{"formula": "*CHCHCCH2O → *CHCHCCHO + *H over Ru(10-15)", "xc": "rev-vdW-DF2", "stretched C-H bond length in the TS geometry (bond breaking) [Å]": 1.66, "ν‡ (magnitude of the imaginary frequency, fixed slab) [1/cm]": 681, "Bader charge on the adsorbate in the transition state (net) [e]": -1.05, "ΔE_ZPE‡ for the forward reaction [eV]": -0.19}
{"formula": "the reaction cyclo[CH(O)CHCHCHCHCH]* + O* → cyclo[CCHCHCH(O)CHCH]* + OH* on Mo(110)", "xc": "rev-vdW-DF2", "stretched C-H bond length in the TS geometry (bond breaking) [Å]": 1.63, "H–O distance in the transition state, forming bond [Å]": 1.14, "ν‡ (magnitude of the imaginary frequency, fixed slab) [1/cm]": 939, "Bader charge on the adsorbate in the transition state (net) [e]": -2.52, "ΔE_ZPE‡ for the forward reaction [eV]": -0.11}
{"formula": "reaction CH2C(O)CHC(CH2)O* + O* → CH2C(O)CHC(CH)O* + OH* on the Rh(111) surface", "xc": "rev-vdW-DF2", "stretched C-H bond length in the TS geometry (bond breaking) [Å]": 1.53, "H–O distance in the transition state, forming bond [Å]": 1.13, "ν‡ (magnitude of the imaginary frequency, fixed slab) [1/cm]": 944, "Bader charge on the adsorbate in the transition state (net) [e]": -1.35, "ΔE_ZPE‡ for the forward reaction [eV]": -0.18}
{"formula": "*C2H4 → *CH2CH + *H over Co(0001)", "xc": "rev-vdW-DF2", "stretched C-H bond length in the TS geometry (bond breaking) [Å]": 1.67, "ν‡ (magnitude of the imaginary frequency, fixed slab) [1/cm]": 823, "Bader charge on the adsorbate in the transition state (net) [e]": -0.53, "ΔE_ZPE‡ for the forward reaction [eV]": -0.15}